Calculated properties

formula  space group  system  method  remark  result
PdGa₃  -  film with its surfaces parallel to the (100) planes, about 8 Å thick, with Cd for the outermost Ga  optB88-vdW  -  mean density of states in a window of roughly ±0.2 eV centred on EF 0.380 states/eV per atom
Ca₂PbSnO₆ (010)  P2₁/c, monoclinic  11.6 Å film  SCAN+rVV10  doubtful: it includes the strain energy of another functional's geometry  E_surf 1.4 J m⁻²
NbFeGe  Pnma  (010) surface, 5.7 Å film  r²SCAN+rVV10  doubtful: the cells may be in different spin or electronic states, so their differences needn't come from the stated change  E_vac − EF 4.4 eV
tetragonal YC₂  I4/mmm, tetragonal  Se at the C position, 1 in 16  r²SCAN-L  -  mean density of states in a window of roughly ±0.4 eV centred on EF 0.253 states/eV per atom
GeC  P6₃/mmc, hexagonal  neutral interstitial H, 36-atom cell  r²SCAN+rVV10  -  maximum atomic displacement in the host lattice 0.205 Å
Pb₄S₂SeTe  C2, monoclinic  neutral Pb antisite on the Te site, 32-atom cell, from the pure elements  r2SCAN meta-GGA  -  formation energy E_f 2.5 eV
Rb₂ThPbS₄  P2/m, monoclinic  neutral S vacancy defect (next to 2 Pb, 3 Rb and 1 Th), 32-atom cell, from the pure elements  GAM  doubtful: it includes the strain energy of another functional's geometry  formation energy E_f 3.3 eV
MoGeO₂ (11-20)  R-3m, rhombohedral  5.6 Å film  r2SCAN meta-GGA  -  mean density of states in a window of roughly ±0.2 eV centred on EF 0.265 states/eV per atom
La2Mn2CGe2  C2/m  (010) surface, 4.1 Å film  r2SCAN meta-GGA  doubtful  E_surf 1.1 J m⁻²
CaMgSbI  -  Ag at the Ca position in a sheet, 1 in 8  sX-LDA  doubtful  net magnetic moment of the simulation cell (spin only) 0.000 μB; highest spin moment of any atom 0.000 μB
LaCu₂Zn₄ (101)  I4/mmm, tetragonal  4.0 Å film  HSE06 hybrid DFT  -  E_vac − EF 4.2 eV
Pt₁₂PdIn₃  P4/mmm, tetragonal  Cd at the In position (site 1 of 2), 1 in 6  SCAN+rVV10  doubtful: it includes the strain energy of another functional's geometry  substitution energy E_sub 0.8 eV
BaNbRhO6  P312  (11-20) surface, 10.5 Å film  r2SCAN meta-GGA  -  magnetic moment 0.1 μ_B/atom
Ge4SSe3  -  B substituting for Ge (site 3 of 4) in a sheet, 1 in 16  HISS  -  electron affinity (EA) 3.4 eV
GaBNP  C2/m, monoclinic  2D slab, 3 layers  HISS+SOC  doubtful: the k-points may have missed a band edge, or a crossing of bands  computed energy gap 2.5 eV
Ta2W2C3Si  C2/m  (010) surface, 6.1 Å film  HSE06 hybrid DFT  -  mean density of states in a window of roughly ±0.2 eV centred on EF 0.303 states/eV per atom
Sb₂AsTeS  C2/m, monoclinic  -  HSEsol  -  computed energy gap 0.4 eV
HfNb₂IrO₈  Cmmm, orthorhombic  -  PBEsol+DMFT  -  largest local d moment surviving at long times in the paramagnet 0.140 μB; max. instantaneous d moment 1.414 μB; quasiparticle mass enhancement factor m*/mb 1.235
RuCu4Al5  Cm  neutral Cu-on-Al antisite (next to 5 Cu and 1 Ru), 30-atom cell  HSE06 hybrid DFT  -  mean density of states in a window of roughly ±0.4 eV centred on EF 0.279 states/eV per atom
RhPt₈Pd₂  C2/m, monoclinic  -  PET-OMAD-S (machine-learned potential)  -  formation energy per atom 0.0 eV/atom
ZrSiO4  I41/amd  Rh substituting for Si, 12.5% Rh  r2SCAN meta-GGA  -  computed highest occupied to lowest unoccupied eigenvalue gap 1.136 eV
Mn₂ZnC  P6₃/mmc, hexagonal  -  HSE06 hybrid DFT  -  computed energy gap 0.0 eV
RuNi5  Pmmn  (001) surface, 10.0 Å film  HSE06 hybrid DFT  -  magnetic moment 1.1 μ_B/atom
PbSn₄SeTe₄ (100)  I4/mmm, tetragonal  8.8 Å film  rev-vdW-DF2  doubtful: it includes the strain energy of another functional's geometry  E_surf 0.4 J m⁻²